Computed values

At the PET-OMAD-S (machine-learned potential) level, In4AlSb3P2 (Cm) (remark: without LO-TO splitting) shows a maximum zone-center phonon frequency (no LO-TO splitting) of 400 cm⁻¹.